Calculated properties

non-crystalline InGaZnO4, H atom (neighbours Ga at 1.70 Å (which has 4 O), In at 2.00 Å (4 O); nearest O at 2.57 and 2.75 Å) at an O vacancy holding one H (charge +1; as H on metal; the missing O was bonded to 2 In and 1 Ga; nearest metals Ga at 1.9 Å, In at 2.1 Å, In at 2.7 Å, In at 3.5 Å and In at 3.6 Å) by LAK on r2SCAN geometries (remark: such values missed their lab check, which had only other elements; a learned potential made the glass) -> quadrupole coupling C_Q of ²H 0.045 MHz, field-gradient asymmetry η 0.69